AM05 predicts that monoclinic Pb3ZrTiSnO9 (#8) (remark: doubtful: it includes the strain energy of another functional's geometry) has a formation energy referenced to the Cm phases of Pb3Ti2SnO9 and Pb3Zr2SnO9 of 1.591 meV/atom.